Calculated properties

Si (#227), V_Si at the 90° perfect (Lomer) dislocation, Burgers vector 1/2⟨110⟩, line along ⟨110⟩, glide plane (001), core structure: 5/7 ring, one defect per 15.4 Å of line by r²SCAN (remark: the crystal between the cell's cores is strongly sheared) -> lowest-energy site to core center distance (q = 0) 4.0 Å